Computed values

CrZrN₂Cl (F222) by SevenNet-l3i5 (machine-learned potential) → formation enthalpy -0.70 eV atom⁻¹
ZnMn₂Te₄ (Fd-3m), +1.5% biaxial strain in the (111) plane by PBE → magnetization M 1.13 μ_B/atom
Ga2PAs (P-4m2), +1% biaxial strain in the (100) plane by MACE-MPA-0 (machine-learned potential) → energy difference ΔE with respect to the unstrained lattice 1.969 meV/atom, average of the two in-plane principal stresses (tension taken as positive) 1.407 GPa
Mg3Cd2ZnSe6 (P1), P1 order with 60% unlike pairs by SevenNet-0+D3(BJ) (machine-learned potential) → transverse elastic wave velocity in the polycrystal 1.846 km s⁻¹, θ_D from elastic constants 208.3 K